At the GGA-PBEsol level, YAgO2 [P63/mmc] (at 8 GPa) shows a volume of 15.2 Å³/atom.
At the HSE level, Cu1 N1 Pd1 Sr2 [P4/mmm] (remark: without LO-TO splitting) shows a highest zone-center phonon of 609 cm-1.
According to r²SCAN, Ca1 Ge1 Zn1 [Cmcm] has a density of states within about 0.4 eV of the Fermi level of 0.229 states/eV per atom and a highest zone-centre vibration of the computed cell of 240.8 cm⁻¹.
According to GGA-PBEsol, Al3 Y2 Zn1 [P6_3/mmc] has a resistivity at 300 K of 35.1 μΩ cm.
According to r²SCAN, Mg3ZnSeTe3 [Cm] (-1.5% biaxial strain in the (100) plane) has a lowest optical phonon at the zone centre (negative if imaginary) of 41.39 cm⁻¹.
At the PBEsol+DMFT level, Fe1 Ni1 Pt2 [P4/mmm] (-2.25% [001] uniaxial strain, lateral dimensions fixed) shows a computed band gap of 0.00 eV.
At the BEEF-vdW level, ordered InSbTe1.5Se1.5 [Pm] shows a formation energy of -0.27 eV/atom.
According to r²SCAN, B2 Ca1 S4 [Cccm] has an electron effective mass of 0.59 m_e.
According to OFR2, Rb2PdF3Br [Amm2] has a computed band gap of 1.45 eV.
At the LAK level, Au2 Be1 [I4/mmm] shows a formation energy of 0.00 eV/atom.
At the HSE level, Cd3HgSe2STe [Cm] shows a volume of 29.7 Å³/atom.
According to HSE, Be4 Mg1 S2 Se3 [Imm2] has a computed band gap of 3.45 eV.
At the HSEsol level, Cu1 Ir2 Y2 [Immm] shows a density of states within about 0.2 eV of the Fermi level of 0.404 states/eV per atom.
At the MS1 level, CsPbInCl6 [P312] (-0.8% uniaxial strain along [11-20]) shows a volume of 38.0 Å³/atom.
At the GGA-PBEsol level, Al3 Ga4 N7 [R3m] shows a computed smallest direct gap of 2.080 eV.
At the PBEsol+D3(BJ) level, ordered Cs0.5K0.5MgSb0.25As0.75 [I4mm] (-0.75% biaxial strain parallel to (001)) shows an energy relative to the unstrained cell of 0.609 meV/atom and a mean in-plane stress, positive in tension of -0.467 GPa.
According to HSE06+BSE, Ag1 F4 Sc1 [P4/mmm] has a binding energy of the lowest direct exciton of 1.694 eV and a refractive index at 589 nm with excitons of 1.717.
At the DD-r2SCANH level, KNaTeBr2Cl4 [C2] shows a computed band gap of 4.65 eV.
According to r²SCAN, Al2 Cd1 Pd9 [P-3m1] (constrained to the Pd9CdIn2 lattice) has a mean distance to the nearest neighbour of 2.779 Å and a mean distance from the Al site to its 12 nearest neighbours of 2.812 Å.
At the GW (G0W0 from r2SCAN) level, Na2LaBiTeS3 [Pm] (+1% uniaxial strain along [001], other dimensions held) shows a computed smallest direct gap of 2.958 eV.
According to r²SCAN, Ga1 In2 S6 Sc1 [Pm] has a volume of 24.6 Å³/atom.
According to DSH, Br2 Ca1 Zn1 [R-3m] has a computed smallest direct gap of 4.274 eV.
According to PET-OMat-S (machine-learned potential), Cu2 In4 P1 Sb1 Te4 [C222] has a volume of 31.2 Å³/atom.
According to DFT-LDA, Cd2Zn3O5 [R3m] has a volume of 13.1 Å³/atom.